Calculations on a Zn atom (neighbours O at 1.95, 1.95, 1.98 and 2.00 Å; nearest metal Zn at 2.93 Å; 4.25 Å from the defect) at an O vacancy (charge +1; the missing O was bonded to 2 Ga and 2 Zn; nearest metals Ga at 1.6 Å, Zn at 1.9 Å, Zn at 2.4 Å, Ga at 2.4 Å and Zn at 3.5 Å) in amorphous InGaZnO4 with LAK on r2SCAN geometries (remark: not checked against measurements; a learned potential made the glass; the isotropic part lacks core polarization; this form is never the stable one in HSE06) yield an a_iso(⁶⁷Zn) of 10.3 MHz, a principal ⁶⁷Zn hyperfine coupling constant of smallest magnitude of 8.9 MHz, a principal ⁶⁷Zn hyperfine coupling constant of intermediate magnitude of 9.5 MHz and a largest-magnitude principal value of the ⁶⁷Zn hyperfine tensor of 12.4 MHz.